## InGaZnO4 (P2/m), Mg on Zn's site next to a vacancy of O, with its cations ordered, on the O site with 3 In + 1 Zn neighbours at a mean 2.12 Å, net spin 0 μB at charge +2 and 1 μB at charge +1
DD-r2SCAN results
remark: one charge is never the lowest (negative U); the pair isn't bound at some charges
mass-weighted displacement ΔQ between the charge states (+2/+1): 4.24 amu^½ Å
largest displacement of an atom between the charge states (+2/+1): 0.25 Å

## amorphous indium gallium zinc oxide with an atomic ratio of In:Ga:Zn = 2:1:3, O atom (bonded to 3 In and 1 Zn; 3.34 Å from the defect) at interstitial H (charge -1; as a hydroxyl; nearest metals In at 2.5 Å, Zn at 2.7 Å, In at 2.8 Å, In at 2.8 Å and In at 3.1 Å)
HSE06 on r2SCAN geometries results
remark: such values missed their lab check; a learned potential made the glass; it may ionize in a larger cell; metals trap two of the electrons, and in HSE06 such forms are almost never as stable as charge +1; includes a lasting rearrangement of the glass
quadrupole coupling C_Q of ¹⁷O: -4.25 MHz

## SnP (I4mm), monocrystalline with (101) top facet, current flow along [010], zero surface specularity
r2SCAN + a Boltzmann size-effect model results
remark: not checked against measurements; its bulk resistivity comes from a calculation that missed its lab check
thin-film resistivity at 295 K (5 nm thick): 18.3 μΩ cm
thin-film resistivity at 295 K (10 nm thick): 12.1 μΩ cm
thin-film resistivity at 295 K (20 nm thick): 8.87 μΩ cm

## H/Ge(110), reaction SiH2Cl2(g) + H* → SiH2Cl* + HCl(g) (exchange with a surface group; the two bonds swap partners) at a surface Ge atom, 1.36 nm² surface cell
HSE06-D3(BJ)//r2SCAN+rVV10 results
remark: not checked against measurements
activation barrier (from the adsorbed state): 2.12 eV
transition-state energy (relative to the separated reactants): 1.75 eV
reverse barrier (from the adsorbed products): 1.57 eV
overall barrier (largest rise from any state to a later one, desorption included): 2.12 eV

## free-standing (0001) film of 4 cation layers cut from hexagonal (P-3m1) La2O3, indexed using lattice parameters 3.9, 3.9 and 6.1 Å, applied biaxial strain of +2%, nothing adsorbed
r2SCAN+rVV10 results
remark: this method missed its lab check
change from the bulk in the spacing between cation layers 1 and 2 (counted from the surface, mean of both faces): 0.0 %
change from the bulk in the spacing between cation layers 2 and 3 (counted from the surface, mean of both faces): 0.1 %

## NO adsorbed on Si(100)-(2×1), with one F on each dimer atom, coverage 0.85 per nm², intact
r2SCAN+rVV10 results
remark: at best metastable, as a reacted form is lower in r2SCAN+rVV10
shortest nonbonded distance from adsorbate N to surface Si: 3.08 Å
largest change in N-O bond length on adsorption: -0.005 Å

## bare MgO(100), etch step COF2(g) → COF (on 1 Mg and 1 O) + F (on 2 Mg) (COF2 breaking its C-F bond), 1.41 nm² cell
HSE06-D3(BJ)//r2SCAN+rVV10 results
remark: not checked against measurements; a lower path may exist; the path starts from an adduct; the product is barely a minimum; the saddle covers only a later part of the step; the saddle covers only part of the step; the saddle may be that of another motion
reverse barrier: 0.01 eV

## interstitial C at an asymmetric Σ75 (3 4̄ 0)/(2 1̄1 10) GB in fcc Rh, 52.2°, position 2 in the MLIP stability order of 141 sites (most stable = 1), coverage of 0.92 solute atoms per nm²
DFT (r2SCAN) results
remark: not checked against measurements
segregation energy from its most stable site in bulk Rh (negative if bound): -0.73 eV

## α-cristobalite SiO2(101) with 4.9 single silanols per nm², loss peak (mostly the O-H stretch of weakly hydrogen-bonded OH bonded to Si) in the infrared difference spectrum (after less before, reacting groups only, field normal to the surface, 20 cm-1 line width) of the step O-H* + Hf(MeCp)2Me(OMe) → O-Hf(MeCp)2(OMe)* + CH4, 1.6 nm² cell
r2SCAN+rVV10 results
remark: not checked against measurements; the product may have lower forms
infrared intensity lost (per cell, as that of one line of the same height): 18 km/mol

## Ti(C2H5)I3 adsorbed on Al-terminated γ-TiAl(110)
r2SCAN+rVV10//rev-vdW-DF2 results
remark: the same calculation in rev-vdW-DF2 missed its lab check; the slab's lower magnetic state isn't used
formation energy (against Ti(s), CH4(g), HI(g) and H2(g)): -4.61 eV

## bare Mo(110), reaction [C6H5N]H* + MoOF4 → [C6H5N]MoOF3* + HF at a full inhibitor layer of aniline (bound by aniline → C6H6N* + ½ H2; 2.6 per nm²), 1.54 nm² cell, gas at 10 Pa
transition-state theory on optB88-vdW//r2SCAN+rVV10 results
remark: not checked against measurements; each molecule is taken to wait as the bound ion; with estimated vibrations
log10 of the reverse rate constant in s⁻¹ (400 °C): 3.5
Arrhenius activation energy of desorption of the gaseous product (400 °C): 0.54 eV
log10 of the rate constant of desorption of the gaseous product in s⁻¹ (400 °C): 11.4
log10 of the reaction probability per collision (400 °C): -7.0

## Ta(NMe2)5 adsorbed on hydroxylated monoclinic ZrO2(-111), with 4.5 bridging OH per nm², coverage 0.75 per nm², reacted: TaC10H31N5 (with H from the surface, on O)
r2SCAN+rVV10 results
remark: not checked against measurements; other products may be lower
reactive adsorption energy from the gas (negative if exothermic): -2.00 eV

## SrPtAs (P6₃/mmc), r2SCAN lattice parameters and atomic positions
HSE06 + Boltzmann transport with a constant mean free path results
remark: the same calculation in r2SCAN missed its lab check; so anisotropic that a polycrystal's value can lie far from the mean
ordinary weak-field Hall coefficient at 295 K (negative if electron-like) (field along a): 5.88 ×10⁻¹⁰ m³/C
ordinary weak-field Hall coefficient at 295 K (negative if electron-like) (field along c): 5.11 ×10⁻¹⁰ m³/C
ordinary weak-field Hall coefficient at 295 K (negative if electron-like) (averaged over directions): 5.62 ×10⁻¹⁰ m³/C

## gaseous Si(NH2)(NMe2)2, name: amidobis(dimethylamido)silicon
ωB97X-D3(BJ) results
zero-point energy: 5.235 eV

## pristine Ru(0001), surface Ru atom (bonded to 9 Ru, and to N of the adsorbate; 0.1 Å above the adsorbate-free surface's top heavy atom) beside the adsorbed product of the step NH3 → NH2* + H* (NH3 dissociates at a bond to H), coverage 0.99 × 10¹⁴ cm⁻²
r2SCAN+rVV10 results
remark: the product may have lower forms
shortest bond length Ru-Ru: 2.61 Å
longest bond length Ru-Ru: 2.74 Å
bond length Ru-N (to the adsorbate): 2.09 Å

## Mg/Sn co-substituted wurtzite AlN with cation-site fractions of 4.17% Mg and 4.17% Sn, zero pressure, one Al₄₄Mg₂Sn₂N₄₈ SQS, single-domain state
r2SCAN+rVV10 results
remark: not checked against measurements
elastic constant C11: 388 GPa
elastic constant C12: 137 GPa
elastic constant C13: 106 GPa
elastic constant C33: 364 GPa
elastic constant C44: 115 GPa